According to TM, AlCo3Rh3Ta (space group Amm2, orthorhombic) has a density of states within about 0.2 eV of the Fermi level of 0.857 states/eV per atom.
According to PBEsol, SnHgK2Se4 (space group I-42m, tetragonal) (remark: doubtful) has an electron effective mass of 0.22 electron masses.
According to LDA, C15H7Cl2N4O2 (space group P21/c, monoclinic) (at 0.5 GPa) has an electron effective mass of 0.96 electron masses.
At the mBJ level, In2SnGeO7 (space group Cm) shows a hole mass (harmonic mean over directions) of 2.381 m_e.
According to BEEF-vdW, GaPd8Ru2 (space group C2/m, monoclinic) (remark: doubtful: it includes the strain energy of another functional's geometry) has a formation energy of -0.02 eV per atom.
According to PBEsol, SnAuMn2S4 (space group I-42m, tetragonal) has a volume of 21.7 Å³ per atom.
At the SevenNet-l3i5 (machine-learned potential) level, GaCoU (space group P-62m, hexagonal) shows an elastic constant C11 of 105.5 GPa, an elastic constant C12 of 128.1 GPa, an elastic constant C13 of 121.9 GPa, an elastic constant C33 of 215.7 GPa and an elastic constant C44 of 39.47 GPa.
At the mBJ level, RuPbO3 (space group P21/m, monoclinic) (at 2 GPa) shows a calculated smallest direct gap of 0.660 eV.